Simulation summary

Compound; Space group; Method; Result
BiScO3; P21/c; r²SCAN; "one-dimensional rms displacement of Bi atoms at 0 K 0.033 Å; one-dimensional rms displacement of Sc atoms at 0 K 0.042 Å; one-dimensional rms displacement of O atoms at 0 K 0.059 Å"
Cs3Na2P3Sn; Cmce; r2SCAN+rVV10; "one-dimensional rms displacement of Cs atoms at 0 K 0.050 Å; one-dimensional rms displacement of Na atoms at 0 K 0.070 Å; one-dimensional rms displacement of Sn atoms at 0 K 0.039 Å; one-dimensional rms displacement of P atoms at 0 K 0.057 Å"
CsFe2Se3; Cmcm; r2SCAN+rVV10; "one-dimensional rms displacement of Cs atoms at 0 K 0.049 Å; one-dimensional rms displacement of Fe atoms at 0 K 0.047 Å; one-dimensional rms displacement of Se atoms at 0 K 0.048 Å"
Al8C7Zr; R-3m; r²SCAN; "one-dimensional rms displacement of Zr atoms at 0 K 0.035 Å; one-dimensional rms displacement of Al atoms at 0 K 0.045 Å; one-dimensional rms displacement of C atoms at 0 K 0.052 Å"
ZnNiSnO4; Imma; r2SCAN+U; "one-dimensional rms displacement of Zn atoms at 0 K 0.041 Å; one-dimensional rms displacement of Ni atoms at 0 K 0.038 Å; one-dimensional rms displacement of Sn atoms at 0 K 0.030 Å; one-dimensional rms displacement of O atoms at 0 K 0.051 Å"
C4Sc3; P4/mnc; r²SCAN; "one-dimensional rms displacement of Sc atoms at 0 K 0.041 Å; one-dimensional rms displacement of C atoms at 0 K 0.057 Å"
As2F2OSr2Ti2; I4/mmm; r²SCAN; "one-dimensional rms displacement of Sr atoms at 0 K 0.042 Å; one-dimensional rms displacement of Ti atoms at 0 K 0.045 Å; one-dimensional rms displacement of As atoms at 0 K 0.041 Å; one-dimensional rms displacement of O atoms at 0 K 0.058 Å; one-dimensional rms displacement of F atoms at 0 K 0.062 Å"
D022 TaAl3; I4/mmm; r²SCAN; "one-dimensional rms displacement of Ta atoms at 0 K 0.026 Å; one-dimensional rms displacement of Al atoms at 0 K 0.049 Å"
Cr2S4V; C2/m; r²SCAN; "one-dimensional rms displacement of Cr atoms at 0 K 0.042 Å; one-dimensional rms displacement of V atoms at 0 K 0.043 Å; one-dimensional rms displacement of S atoms at 0 K 0.047 Å"
Am2Ge2O7; Fd-3m; r²SCAN; "one-dimensional rms displacement of Am atoms at 0 K 0.028 Å; one-dimensional rms displacement of Ge atoms at 0 K 0.033 Å; one-dimensional rms displacement of O atoms at 0 K 0.052 Å"
AgNiF6; P21/c; r2SCAN+U; "one-dimensional rms displacement of Ag atoms at 0 K 0.034 Å; one-dimensional rms displacement of Ni atoms at 0 K 0.038 Å; one-dimensional rms displacement of F atoms at 0 K 0.064 Å"
CaO13Si3Y4; P63; r²SCAN; "one-dimensional rms displacement of Ca atoms at 0 K 0.049 Å; one-dimensional rms displacement of Y atoms at 0 K 0.036 Å; one-dimensional rms displacement of Si atoms at 0 K 0.040 Å; one-dimensional rms displacement of O atoms at 0 K 0.058 Å"
Hf6Ni16Si7; Fm-3m; r²SCAN; "one-dimensional rms displacement of Hf atoms at 0 K 0.029 Å; one-dimensional rms displacement of Ni atoms at 0 K 0.039 Å; one-dimensional rms displacement of Si atoms at 0 K 0.045 Å"
paracelsian-type Ga2O8Si2Sr; -; r²SCAN; "one-dimensional rms displacement of Sr atoms at 0 K 0.043 Å; one-dimensional rms displacement of Ga atoms at 0 K 0.038 Å; one-dimensional rms displacement of Si atoms at 0 K 0.042 Å; one-dimensional rms displacement of O atoms at 0 K 0.059 Å"
NiSSe; P213; r²SCAN; "one-dimensional rms displacement of Ni atoms at 0 K 0.044 Å; one-dimensional rms displacement of Se atoms at 0 K 0.038 Å; one-dimensional rms displacement of S atoms at 0 K 0.047 Å"
Li3SbO4; P2/c; r²SCAN; "one-dimensional rms displacement of Li atoms at 0 K 0.088 Å; one-dimensional rms displacement of Sb atoms at 0 K 0.030 Å; one-dimensional rms displacement of O atoms at 0 K 0.055 Å"
4H-NbSe2; P-6m2; r2SCAN+rVV10; "one-dimensional rms displacement of Nb atoms at 0 K 0.037 Å; one-dimensional rms displacement of Se atoms at 0 K 0.039 Å"
Ga4Cr2O9; P-3c1; r2SCAN+U; "one-dimensional rms displacement of Ga atoms at 0 K 0.035 Å; one-dimensional rms displacement of Cr atoms at 0 K 0.035 Å; one-dimensional rms displacement of O atoms at 0 K 0.050 Å"
skippenite (Bi2Se2Te); -; r2SCAN+rVV10; "one-dimensional rms displacement of Bi atoms at 0 K 0.038 Å; one-dimensional rms displacement of Te atoms at 0 K 0.040 Å; one-dimensional rms displacement of Se atoms at 0 K 0.046 Å"
BiCoTi; F-43m; r²SCAN; "one-dimensional rms displacement of Ti atoms at 0 K 0.042 Å; one-dimensional rms displacement of Co atoms at 0 K 0.039 Å; one-dimensional rms displacement of Bi atoms at 0 K 0.029 Å"
HLiNd2O3; Immm; r²SCAN; "one-dimensional rms displacement of Li atoms at 0 K 0.082 Å; one-dimensional rms displacement of Nd atoms at 0 K 0.031 Å; one-dimensional rms displacement of O atoms at 0 K 0.058 Å; one-dimensional rms displacement of H atoms at 0 K 0.134 Å"
NiAs-type CrSe; P63/mmc; r²SCAN; "one-dimensional rms displacement of Cr atoms at 0 K 0.049 Å; one-dimensional rms displacement of Se atoms at 0 K 0.044 Å"
Ba2Fe(BO3)2; P-1; r2SCAN+U; "one-dimensional rms displacement of Ba atoms at 0 K 0.037 Å; one-dimensional rms displacement of Fe atoms at 0 K 0.044 Å; one-dimensional rms displacement of B atoms at 0 K 0.053 Å; one-dimensional rms displacement of O atoms at 0 K 0.061 Å"
O6PtSr4; R-3c; r²SCAN; "one-dimensional rms displacement of Sr atoms at 0 K 0.039 Å; one-dimensional rms displacement of Pt atoms at 0 K 0.026 Å; one-dimensional rms displacement of O atoms at 0 K 0.057 Å"
Al2As4Ca3; C2/c; r²SCAN; "one-dimensional rms displacement of Ca atoms at 0 K 0.056 Å; one-dimensional rms displacement of Al atoms at 0 K 0.052 Å; one-dimensional rms displacement of As atoms at 0 K 0.043 Å"
AlCaLaO4; I4mm; r²SCAN; "one-dimensional rms displacement of Ca atoms at 0 K 0.049 Å; one-dimensional rms displacement of La atoms at 0 K 0.031 Å; one-dimensional rms displacement of Al atoms at 0 K 0.043 Å; one-dimensional rms displacement of O atoms at 0 K 0.058 Å"
delta-Cl2Zn; -; r2SCAN+rVV10; "one-dimensional rms displacement of Zn atoms at 0 K 0.054 Å; one-dimensional rms displacement of Cl atoms at 0 K 0.064 Å"
BaO8S2V; R-3; r2SCAN+U; "one-dimensional rms displacement of Ba atoms at 0 K 0.039 Å; one-dimensional rms displacement of V atoms at 0 K 0.041 Å; one-dimensional rms displacement of S atoms at 0 K 0.041 Å; one-dimensional rms displacement of O atoms at 0 K 0.061 Å"
BaCoPr2S5; I4/mcm; r²SCAN; "one-dimensional rms displacement of Ba atoms at 0 K 0.043 Å; one-dimensional rms displacement of Pr atoms at 0 K 0.036 Å; one-dimensional rms displacement of Co atoms at 0 K 0.044 Å; one-dimensional rms displacement of S atoms at 0 K 0.055 Å"
Bi2Ni4Sb2Zr3; I-42m; r²SCAN; "one-dimensional rms displacement of Zr atoms at 0 K 0.034 Å; one-dimensional rms displacement of Ni atoms at 0 K 0.041 Å; one-dimensional rms displacement of Bi atoms at 0 K 0.031 Å; one-dimensional rms displacement of Sb atoms at 0 K 0.033 Å"
AgZnInF6; P-31c; r²SCAN; "one-dimensional rms displacement of Ag atoms at 0 K 0.048 Å; one-dimensional rms displacement of Zn atoms at 0 K 0.048 Å; one-dimensional rms displacement of In atoms at 0 K 0.041 Å; one-dimensional rms displacement of F atoms at 0 K 0.069 Å"
SrCrO4; P21/c; r²SCAN; "one-dimensional rms displacement of Sr atoms at 0 K 0.043 Å; one-dimensional rms displacement of Cr atoms at 0 K 0.041 Å; one-dimensional rms displacement of O atoms at 0 K 0.067 Å"